{"formula": "V_C near the SiO₂/4H-SiC(11̄00) interface", "case": "on the 4H-SiC side, 2.1 Å from interface 2, site with 4 Si nearest neighbors", "xc": "TASK", "remark": "one site in one model; the defect moves or rebonds away from this site; the same calculation in HSE06 missed its lab check", "(+2/+1) charge transition level above the VBM of 4H-SiC [eV]": 1.37, "(+1/0) charge transition level above the VBM of 4H-SiC [eV]": 1.90}